Simulation summary

We ran scalar-relativistic MP2 on the Cr–Br pair (neutral atoms, isolated) (CM-frame energies, classical scattering off the repulsive wall of the lowest electronic state found) (remark: not checked against measurements; less sure, as one determinant describes the pair poorly) and found that its diffusion cross-section Q⁽¹⁾ at E = 100 eV is 3.90 Å², its diffusion cross-section Q⁽¹⁾ at E = 300 eV is 2.39 Å² and its diffusion cross-section Q⁽¹⁾ at E = 1000 eV is 1.24 Å².